Simulation summary

amorphous Al₂O₃ with 7.2 OH/nm², tricarbonyl(trimethylenemethane)ruthenium adsorbed, 1.11 nm² periodic slab model
functional: r²SCAN+rVV10
remark: one patch of a glass that a learned potential made; the slab has a lower form
shortest distance from the molecule's O to the surface's Al: 2.36 Å
Bader net charge of the adsorbate: 0.01 e